Calculated properties

Calculations on Ga at the Hg position in Mg2CdHgSe4 in I-42m, No. 121 (on 1 of 4 sublattice sites) with BLYP+D3 yield a calculated maximum bandgap in the neighbourhood of the Fermi energy of 1.133 eV and a calculated occupied-unoccupied gap of 0.000 eV.